α-quartz SiO2(0001) with 9.7 geminal silanols per nm², C atom (in C12H33HfN4; bonded to 2 H, N and C; C-N 1.45 Å, C-C 1.53 Å; one of 3 alike) of reacted Hf(NEtMe)4 (turned into C12H33HfN4 (with H from the slab, on O)), coverage 0.70 per nm²; PBEsol ΔSCF on r2SCAN+rVV10 geometries (remark: not checked against measurements; other products may be lower); XPS chemical shift of C 1s vs. C bonded to 2 H, N and C in Hf(NEtMe)4(g): -0.20 eV